Simulation summary

1. Cs2PbCl2Br2 (I4/mmm), (100) surface, 11.2 Å film: LDA calculated electronic band gap 2.90 eV
2. gamma-TeO2, (100) face, film thickness 10.7 Å: HSE calculated electronic band gap 3.95 eV; vs measured: bulk TeO2 (α, P41212): optical gap = 3.75 eV
3. Ni2AgCu5 (Pmm2), (110) surface, 10.4 Å film: GGA-PBEsol calculated electronic band gap 0.00 eV
4. Ge3 S2 Se2 Sn1 (R3m, #160), (11-20) face, film thickness 7.8 Å: HSE calculated electronic band gap 1.28 eV
5. Co2 Ge1 La1 N1 (Cmcm, #63): r²SCAN calculated electronic band gap 0.00 eV
6. Nb1 Rh1 (P21/m, #11): GGA-PBEsol calculated electronic band gap 0.00 eV; vs measured: Nb1 Rh1 (phase not stated): band gap = 0 eV (a metal, no gap)
7. IrGaGe2 (Cmcm), (010) surface, 12.8 Å film: HSE calculated electronic band gap 0.00 eV
8. Ba1 La3 (P4/mmm, #123): HSE calculated electronic band gap 0.00 eV
9. Ag1 Ca2 (P-62m, #189), (10-10) face, film thickness 7.1 Å: HSE calculated electronic band gap 0.00 eV
10. Lu1 Na1 Po2 (R-3m, #166), (11-20) face, film thickness 6.6 Å: HSE calculated electronic band gap 1.24 eV
11. GaAl4AsSb4 (R3m), (11-20) surface, 6.4 Å film: GGA-PBEsol calculated electronic band gap 0.00 eV
12. Ba2 F1 O3 Y1 (P4/nmm, #129), (100) face, film thickness 6.5 Å: HSE12s calculated electronic band gap 3.48 eV
13. Ga1 In1 S1 Te1 (R3m, #160), ultrathin sheet, 1-layer: TM calculated electronic band gap 1.81 eV
14. As1 Cu1 Ge1 Zr1 (P4/nmm, #129), (100) face, film thickness 9.2 Å: HSE calculated electronic band gap 0.00 eV
15. Al2 La1 Pd1 Pt1 (P4/nmm, #129): r²SCAN+SOC calculated electronic band gap 0.00 eV
16. Cu2 Mg1 Se2 (R-3m, #166), (10-11) face, film thickness 10.0 Å: r²SCAN calculated electronic band gap 0.81 eV
17. Ca2 Li1 N1 Se1 (C2/m, #12): DD-RSH-CAM calculated electronic band gap 2.09 eV
18. PtPd2Au (R-3m), (11-20) surface, 11.1 Å film: GGA-PBEsol calculated electronic band gap 0.00 eV
19. Pd1 Se4 Sn1 (C2/m, #12), ultrathin sheet, 4-layer stack: HSE06+D3 calculated electronic band gap 0.76 eV
20. C3 Sc2 W2 (C2/m, #12): r²SCAN calculated electronic band gap 0.00 eV
21. Br4 Mn1 Pb1 (P2/m, #10): HSE06+D3 calculated electronic band gap 3.80 eV
22. In1 Pt8 (I4/mmm, #139): HSE calculated electronic band gap 0.00 eV
23. Au2 La1 Zn2 (I4/mmm, #139): BEEF-vdW calculated electronic band gap 0.00 eV
24. Al1 Cu1 Ge1 (F-43m, #216), (110) face, film thickness 4.1 Å: LDA calculated electronic band gap 0.00 eV